DFT results

tin monoxide [No. 57], 2D slab, 2L / rev-vdW-DF2 / electron affinity: 3.23 eV; vs observed: SnO (P4/nmm): electron affinity 3.8 eV (printed film about 4 nm thick, UPS)
(11-20)-oriented AlInAsSb surface [No. 156], 13.0 Å thick layer / PBEsol / electron affinity: 4.15 eV
(110)-oriented c-boron nitride surface, 6.4 Å thick layer / LDA / electron affinity: 4.79 eV; vs observed: BN (cubic, F-43m): electron affinity -0.3 eV
(100)-oriented hafnium titanate surface [No. 119], 7.8 Å thick layer / PBEsol / electron affinity: 3.80 eV
AuBr [P42/ncm], sheet, 2 layers / rev-vdW-DF2 / electron affinity: 3.95 eV
MgZr2O5 [Cmcm], (001) surface, 15.6 Å film / HSE06@PBE / electron affinity: 1.28 eV
SnGeS2Se2 [No. 10], 2D slab, 3L / PBE+D3(BJ) / electron affinity: 5.53 eV
(11-20)-oriented Al2PAs surface [No. 160], 13.8 Å thick layer / PBEsol / electron affinity: 4.68 eV
(11-20)-oriented wurtzite cadmium telluride surface [No. 186], 6.9 Å thick layer / PBEsol / electron affinity: 3.62 eV; vs observed: CdTe (F-43m): electron affinity 4.28 eV (p-type)
(001)-oriented pyrite-type CdS2 surface, 15.7 Å thick layer / HSE06@PBE (remark: doubtful: the k-points may have missed a band edge, or a crossing of bands) / electron affinity: 3.27 eV
AlBN2, film with its surfaces parallel to the (11-20) planes, roughly 9 Å in thickness, corresponding to a {110} face of the cubic parent / PBE+D3(BJ) / electron affinity: 2.55 eV
gamma-GaSe [R3m], sheet, 2 layers / PBE0@PBE / electron affinity: 3.35 eV; vs observed: GaSe (phase not stated): electron affinity 3.35 eV